Q: What does r2SCAN+rVV10 give for an ultrathin sheet of Mg2MnCl6 (C2/m, #12) (2 layers)?
A: The directionally averaged hole effective mass (harmonic mean) is 1.414 m_0 and the largest local spin magnetic moment μ_spin is 4.561 Bohr magnetons.

Task: estimate the rev-vdW-DF2 result for Ba6PtS5 (C2/m, #12) (remark: doubtful).
Answer: directionally averaged hole effective mass (harmonic mean) 0.912 m_0

Q: What does LDA give for CdGa2SnO6 (C2/c, #15) (remark: doubtful)?
A: The directionally averaged hole effective mass (harmonic mean) is 2.758 m_0.

Q: What does r2SCAN give for K4InBr4Cl (I4/m, #87)?
A: The directionally averaged hole effective mass (harmonic mean) is 1.161 m_0 and the energy of mixing ΔE_mix (reference states: K4InBr5 and K4InCl5, both in space group I4/m) is 4.230 meV atom⁻¹.

Task: estimate the HLE17 result for K2NH5 (Cm, #8) (remark: doubtful).
Answer: directionally averaged hole effective mass (harmonic mean) 4.870 m_0

Q: What does r2SCAN+D3(BJ)-ATM give for Ca2V2O7 (C2/m, #12) (remark: doubtful)?
A: The directionally averaged hole effective mass (harmonic mean) is 3.618 m_0.

Q: What does PBEsol give for LaAlSiO5 (C2/c, #15) (remark: doubtful)?
A: The directionally averaged hole effective mass (harmonic mean) is 2.975 m_0.

Task: estimate the PBEsol result for an ultrathin sheet of Pb2STe (remark: doubtful: it relaxed to a cell whose proportions differ from the given one's by over 8%).
Answer: directionally averaged hole effective mass (harmonic mean) 0.294 m_0